Computed values

According to PBEsol, the L10 MnGa (1 1 0) surface (11.3 Å film) has a mean distance to the closest neighbouring atom of 2.586 Å, a slab thickness between the outermost nuclei of 9.826 Å and a minimum distance between any two atoms of 2.554 Å.

At the LDA level, the (11-20) surface of GaAlAsSb [P3m1] (6.3 Å film) shows a calculated E$_{g}$ (direct) of 0.879 eV.

According to PBE, the Al$_{3}$PAs$_{2}$ (11$\bar{2}$0) surface [P3m1] (6.0 Å film) has a calculated bandgap of 0.36 eV.

At the PBEsol level, the BaCo$_{2}$As$_{2}$ (1 0 1) surface [I4/mmm] (11.1 Å film) shows a work function φ of 4.08 eV.

At the AM05 level, monoclinic HfO2 [P21/c] (remark: doubtful: it includes the strain energy of another functional's geometry) shows an E$_{form}$ of -3.58 eV atom⁻¹. Experiment gives it a formation enthalpy of -1113 kJ/mol, or -3.845 eV/atom (monoclinic, 298 K).

According to LDA, the hcp zinc (10$\bar{1}$1) surface [P6$_{3}$/mmc] (8.3 Å film) has a work function φ of 4.45 eV. As measured, Zn (hcp, P63/mmc) has a work function of 4.3 eV.

At the PBEsol level, Cu$_{3}$TaSe$_{3}$S [R3m] shows a mean high-frequency relative permittivity of 7.281 and a mean long-wavelength refractive index of 2.698.

At the HSE06 level, the zinc-blende Sn$_{0.5}$Ge$_{0.5}$ (1 1 0) surface (10.8 Å film, hydrogen-capped) shows a calculated bandgap of 1.18 eV.

According to PBEsol+D3, ZnPS$_{3}$ [C2/m] has an average electron effective mass of 0.28 mₑ.

At the PBEsol level, In2Fe2CSe [P4mm] shows a cell length a of 3.572 Å and a unit cell dimension c of 8.139 Å.

At the r²SCAN level, a neutral Te vacancy in Li2ZrTeO6 [R3] (40-atom cell) shows a mean outward relaxation of the nearest neighbours around the defect of 0.258 Å and a largest atomic shift in the host crystal of 0.516 Å.

At the PBEsol level, the SnGeSi$_{4}$ (1 0 0) surface [Imm2] (8.1 Å film, hydrogen-capped) shows a calculated bandgap of 0.85 eV.